Calculated properties

Formula & Space group & Theory & Remark & Enthalpy of formation [eV/atom] \\
\hline
CaAu4Bi4 & I4/m & PET-OMat-S (machine-learned potential) & - & -0.24 \\
Ru6Al4CuNi & P3m1 & PET-OMat-S (machine-learned potential) & - & -0.05 \\
Rb2CuAuI6 & I4/mmm, No. 139 & GGA-PBEsol & - & -0.85 \\
Pb4HgS5 & I4, No. 79 & GGA-PBEsol & - & -0.44 \\
Ta6NiAl & Pm-3, No. 200 & r2SCAN+rVV10 & - & -0.08 \\
TiWS2Se2 & P-3m1, No. 164 & SCAN+rVV10 & - & -0.91 \\
BaCa2NP & P4/mmm, No. 123 & GGA-PBEsol & - & -0.89 \\
Cs4RbKAs2 & P-6m2 & GGA-PBEsol & - & -0.31 \\
La2PdAs2 & P63/mmc & r2SCAN+rVV10 & doubtful: it includes the strain energy of another functional's geometry & -1.58 \\
Sc3CuAu & P2/m, No. 10 & r²SCAN & - & -0.39 \\
SrAuS2 & C2/m, No. 12 & SCAN & doubtful: it includes the strain energy of another functional's geometry & -1.30 \\
Pt5Ru2Al7 & Cmmm, No. 65 & PET-OMat-S (machine-learned potential) & - & -0.91 \\
Mo3Co3Ag2 & Pmm2, No. 25 & GGA-PBEsol & - & 0.50 \\
K2CrSiO5 & Pmmn & PBE+U & - & -2.36 \\
SrPtBr6 & R-3, No. 148 & GGA-PBEsol & - & -1.08 \\
ordered Mg0.5Cd0.5Y3Si2 & P4/mmm, No. 123 & MACE-MPA-0 (machine-learned potential) & - & -0.43 \\